LAK run on cubic RuV₃ (space group Fm3̄m, cubic) finished: density of states within about 0.2 eV of the Fermi level = 0.603 states/eV per atom, mean Fermi velocity = 4.410 10⁵ m/s
optB88-vdW run on cubic SnCoMn₂ (space group F4̄3m, cubic), +2% biaxial (111) strain at constant perpendicular cell length finished: density of states within about 0.2 eV of the Fermi level = 1.299 states/eV per atom, mean Fermi velocity = 2.114 10⁵ m/s
DFT-PBEsol run on α-WP₂, +1.8% [100]/[010] shear strain finished: density of states within about 0.2 eV of the Fermi level = 0.274 states/eV per atom, Drude plasma energy (mean over directions) = 2.811 eV, resistivity times mean free path, ρλ (mean over directions) = 27.87 10⁻¹⁶ Ω m², energy relative to the unstrained cell = 1.746 meV/atom, shear stress = 2.153 GPa
DFT-HSE06 run on FeSi (space group Pm-3m), -1% biaxial strain in the (110) plane (remark: doubtful: the average over energy may be far from the value at the Fermi level itself, and can even change the other way) finished: density of states within about 0.2 eV of the Fermi level = 0.050 states/eV per atom
TM run on Y3Pt2CuAl3 (space group P-62m) finished: density of states within about 0.2 eV of the Fermi level = 0.603 states/eV per atom
PBEsol+SOC run on La2Ni2Al (space group Immm) finished: density of states within about 0.2 eV of the Fermi level = 0.794 states/eV per atom
DFT-r2SCAN run on tetragonal GaAgPt₂ (space group P4/mmm, tetragonal) finished: density of states within about 0.2 eV of the Fermi level = 0.218 states/eV per atom, mean Fermi velocity = 11.02 10⁵ m/s, Drude plasma energy (mean over directions) = 6.929 eV, Drude plasma energy (in the basal plane) = 6.543 eV, Drude plasma energy (along c) = 7.644 eV, resistivity times mean free path, ρλ (mean over directions) = 12.20 10⁻¹⁶ Ω m²
DFT (LDA) run on tetragonal Ru₂ScP₂ (space group I4/mmm, tetragonal) finished: density of states within about 0.2 eV of the Fermi level = 0.391 states/eV per atom
DFT-PBEsol run on CsCl-type AlPd finished: density of states within about 0.2 eV of the Fermi level = 0.315 states/eV per atom, mean Fermi velocity = 10.46 10⁵ m/s
DFT-r2SCAN run on tetragonal Au₃Nb₂Ta (space group P4/mmm, tetragonal) finished: density of states within about 0.2 eV of the Fermi level = 0.701 states/eV per atom, Drude plasma energy (mean over directions) = 6.662 eV, Drude plasma energy (in the basal plane) = 7.367 eV, Drude plasma energy (along c) = 4.962 eV, resistivity times mean free path, ρλ (mean over directions) = 7.647 10⁻¹⁶ Ω m², resistivity times mean free path, ρλ (in the basal plane) = 6.129 10⁻¹⁶ Ω m²
vdW-DF2 run on hexagonal CuInCa₂P₂ (space group P6̄m2, hexagonal) (remark: doubtful: it relaxed to a cell whose proportions differ from the given one's by over 8%) finished: density of states within about 0.2 eV of the Fermi level = 0.441 states/eV per atom
r²SCAN+rVV10 run on tetragonal NiLaCa₂Ba (space group P4/mmm, tetragonal) finished: density of states within about 0.2 eV of the Fermi level = 0.851 states/eV per atom
DFT (LDA) run on BaLaCu2As2 (space group P-3m1) finished: density of states within about 0.2 eV of the Fermi level = 0.607 states/eV per atom
rSCAN run on trigonal RbSi (space group P3m1, trigonal) finished: density of states within about 0.2 eV of the Fermi level = 0.329 states/eV per atom, mean Fermi velocity = 3.791 10⁵ m/s
DFT-PBEsol run on tetragonal CoRuHf₄ (space group I422, tetragonal) finished: density of states within about 0.2 eV of the Fermi level = 0.918 states/eV per atom, shear modulus (Hill average) = 37.56 GPa, Young's modulus (Hill average) = 103.9 GPa, elastic constant C11 = 202.5 GPa, elastic constant C12 = 174.3 GPa, elastic constant C13 = 86.88 GPa
HSE12s run on rhombohedral Al₃Sr₂Ge (space group R3̄m, rhombohedral) finished: density of states within about 0.2 eV of the Fermi level = 0.344 states/eV per atom